DFT results

Crystal	System	Method	Remark	Result
a-InGaZnO4 (cooling rate 270 K/ps)	Zn atom (bonded to 4 O; 3.65 Å from the defect) at interstitial H (charge -1; as a hydroxyl; nearest metals Zn at 2.4 Å, Ga at 2.4 Å, Ga at 2.5 Å, In at 2.7 Å and Zn at 2.7 Å)	HSE06 on r2SCAN geometries	such values missed their lab check; a learned potential made the glass; the structure isn't a minimum in HSE06; it may ionize in a larger cell; metals trap two of the electrons, and in HSE06 such forms are almost never as stable as charge +1	quadrupole coupling C_Q of ⁶⁷Zn 21.8 MHz
the reaction CH2CC* → CHCC* + H* on Al-terminated RuAl(100)	-	harmonic transition-state theory on RPBE//rev-vdW-DF2	-	log10 of the forward rate constant in s⁻¹ (200 °C) 0.4; log10 of the forward rate constant in s⁻¹ (300 °C) 2.8; log10 of the forward rate constant in s⁻¹ (400 °C) 4.4; log10 of the backward rate constant in s⁻¹ (300 °C, per site at unit coverages) 3.7
AlMe2Cl adsorbed on hydroxylated β-Ga2O3(010), with 5.8 terminal OH and 5.8 bridging OH per nm²	coverage 0.73 × 10¹⁴ cm⁻², molecular state	r2SCAN+rVV10	-	net Bader charge on the adsorbate 0.09 e; vacuum level shift on adsorption 0.63 eV
monoclinic (P21/c) Hf0.5Zr0.5O2 with Al on 6.25% of the cation sites and compensating vacancies on 1.56% of the O sites	clamped to the polar phase's (001) plane at -2% biaxial strain, in its own lowest orientation, one quasi-random Hf15Zr15Al2O63 cell	HSE06 on r2SCAN+rVV10 geometries	not checked against measurements	energy relative to the polar Pca21 film -46.3 meV per formula unit